compound	theory	remark	result
Ir(110) on a GdAlO$_{3}$(001) substrate	r2SCAN+rVV10 with HSE06 band edges	this method failed a lab check: a barrier's change between two metals on one substrate; 4f levels left out	Schottky barrier height for electrons 4.30 eV; Schottky barrier height for holes 2.54 eV
SrTiO3/KNbO3 on KNbO3(001)	a dielectric-dependent hybrid+SOC	this method failed a lab check: barrier for electrons	conduction-band offset (KNbO$_{3}$ minus SrTiO$_{3}$) -0.635 eV
NiAl(110) on La2O3(0001) (A-type sesquioxide structure)	r2SCAN+rVV10	-	interfacial distance 2.07 angstrom
VSi$_{2}$/InAlP$_{2}$(001) metal-semiconductor junction	DFT (r2SCAN)	-	interface energy per unit area 1.43 J/m²